LaMoSbO6 [P-421m] was studied in r2SCAN, where its ⟨γ⟩_Wulff equals 0.27 J/m2, its relative area of the most exposed facet family in the Wulff construction equals 67 %, its ECS flatness equals 4.05, its elongation of the Wulff polyhedron equals 1, its Wulff shape sphericity Ψ equals 0.68 and its formation energy of a 5 nm nanoparticle equals -2.381 eV/atom.
Within r2SCAN+U, NaTi2Cl6 [C2/m] is found to have a bulk modulus B of 26 GPa.
Within r2SCAN, the LuAgS2(10-13) surface [P3m1] (remark: perhaps lowered by a distortion) is found to have a γ_surf of 0.55 J/m2.
Within HSE06, B17N15 [R3m] is found to have a calculated band gap of 2.47 eV.
Within PBEsol, GaHfTe [P4/nmm] is found to have a mass per unit volume of 10.04 g/cm3, an E_compound − E_competing phases of 44 meV atom⁻¹ and a DOS at the Fermi level of 0.45 per eV per atom.
Na3CrO4 [P-42m] was studied in r2SCAN (remark: the magnetic order is undecided), where its largest local moment equals 0.77 Bohr magnetons, its net magnetization equals 0.10 T and its energy of the lowest non-ferromagnetic order relative to the ferromagnetic state equals -4 meV per magnetic atom.
Pr2VO4(AsO4) [I-4m2] was studied in r2SCAN (remark: 4f moments left out), where its net magnetization equals 0.00 Bohr magnetons per atom.
Within r2SCAN, ZrNb7In20 [Pmm2] is found to have a net magnetization of 0.00 Bohr magnetons per atom.